Calculations on In₂SnTe₂ in C2/m with r2SCAN+rVV10 yield a sunlight absorbed by an opaque piece of 39 %, a daylight through a 10 nm film of 14 %, a width of hyperbolic range of 0.00 eV and a mean interband ε2 from 800 to 2500 nm of 29.
With r2SCAN, we obtain for AgScF4 in Cmmm an electron density of states mass of 0.67 m_e, an effective density of conduction states at 300 K of 1.4e+19 per cm³, a distance to the next conduction band of 0.70 eV, a hole mass of 3.7 m_e, a hole density of states mass of 9.9 m_e and an effective density of valence states at 300 K of 7.8e+20 per cm³.